Calculated properties

r2SCAN+rVV10 predicts that O$_{7}$Sc$_{2}$Sn$_{2}$ [Pmmn] has a net magnetic moment μ of 0.0 μB/atom.

r²SCAN gives SrPd2Zn3 [P6/mmm] a net magnetic moment μ of 0.0 μB/atom.

r²SCAN gives hexagonal Dy₂PbN [#194] (remark: 4f moments left out) a net magnetic moment μ of 0.0 μB/atom.

HSE06+D3 gives Ag2InGaTe4 [I-4] a net magnetic moment μ of 0.0 μB/atom.

r²SCAN predicts that Ca$_{2}$MgO$_{6}$Te [C2/m] has a net magnetic moment μ of 0.0 μB/atom.

r²SCAN gives Bi$_{2}$IrO$_{6}$ [P4$_{2}$/mnm] a net magnetic moment μ of 0.0 μB/atom.

r²SCAN predicts that Cu$_{2}$Ga$_{3}$Hf$_{2}$ [Cmmm] has a net magnetic moment μ of 0.0 μB/atom.

r²SCAN predicts that C$_{2}$Nb$_{5}$ [C2/c] has a net magnetic moment μ of 0.0 μB/atom.

r2SCAN+rVV10 gives Ag2PbGeSe4 [I222] a net magnetic moment μ of 0.0 μB/atom.

r2SCAN+rVV10 gives La-123 (Ba$_{2}$Cu$_{3}$LaO$_{7}$) a net magnetic moment μ of 0.0 μB/atom.

r2SCAN+rVV10 gives YIn3N4 [Cm] a net magnetic moment μ of 0.0 μB/atom.

r2SCAN+rVV10 gives InSSb [C2/m] a net magnetic moment μ of 0.0 μB/atom.

r²SCAN gives Zn6VO4(PO4)3 [P1] a net magnetic moment μ of 0.0 μB/atom.

r2SCAN+rVV10 predicts that GaGeS [P-3m1] has a net magnetic moment μ of 0.0 μB/atom.

r²SCAN gives C$_{8}$Hf$_{15}$N$_{8}$Ta [P1] a net magnetic moment μ of 0.0 μB/atom.

r²SCAN gives ScMn6Sn6 [P6/mmm] (remark: the magnetic order is undecided) a net magnetic moment μ of 0.0 μB/atom.